DFT results

* K2NdP5O15 (No. 9): DFT-r2SCAN elastic constant (C46) -0.2 GPa
* Hg3(AsO4)Cl (P213): r2SCAN shifted to the HSE06 gap refractive index at long wavelengths 2.25, electronic permittivity 5.08, refractive index at 589 nm 2.39, Abbe number 11, onset of direct absorption at 1 per μm 3.47 eV, calculated onset above band gap 0.13 eV
* AgInZrS4 (Imma): DFT-r2SCAN field gradient Vzz (Zr) 2.05 ×10²¹ V/m², field gradient's asymmetry (Zr) 0.65, quadrupole coupling size (Zr) 8.73 MHz, highest NQR line (Zr) 2.45 MHz
* Ca-Ir-In compound Ca2IrIn8 (No. 123): DFT-r2SCAN colour CIELAB (L*) 88, colour CIELAB (a*) -2, colour CIELAB (b*) 1, colour CIELAB (C*) 2
* Zr-Ag-Al compound Zr2AgAl2 (No. 127): DFT-r2SCAN unscreened plasma energy of free electrons 2.61 eV, least unscreened plasma energy over polarisations 2.16 eV, lowest plasmon 14.46 eV, sunlight absorbed by an opaque piece 46 %, daylight through a 10 nm film 21 %, width of hyperbolic range 0.00 eV
* Sc3RuGa2AlGe2 (Amm2): DFT-r2SCAN quadrupole coupling size (Ga) 42.5 MHz, highest NQR line (Ga) 22.0 MHz, field gradient Vzz (Al) -3.62 ×10²¹ V/m², field gradient's asymmetry (Al) 0.39, quadrupole coupling size (Al) 12.8 MHz, highest NQR line (Al) 3.74 MHz
* CsRb2GaAs2 (cesium rubidium gallium arsenide) (No. 72): r2SCAN + spin-orbit coupling valence spin splitting 0.00 meV, valence spin splitting coefficient α 0.00 eV Å, conduction spin splitting 0.00 meV, conduction spin splitting coefficient α 0.00 eV Å
* CsBiCr2O8 (cesium bismuth chromium oxide) (No. 147): DFT-r2SCAN quadrupole coupling size (Bi) 44.1 MHz, highest NQR line (Bi) 7.35 MHz, field gradient Vzz (Cr) -0.52 ×10²¹ V/m², field gradient's asymmetry (Cr) 0.00, quadrupole coupling size (Cr) 1.89 MHz, highest NQR line (Cr) 0.946 MHz